Simulation summary

1. Y<sub>2</sub>BC<sub>2</sub>(001) surface (I4/mmm): r2SCAN+rVV10 surface energy σ 1.87 J/m²
2. Ga<sub>2</sub>Ru<sub>3</sub>La<sub>5</sub>(111) surface (I2<sub>1</sub>3): DFT (r2SCAN) surface energy σ 0.96 J/m²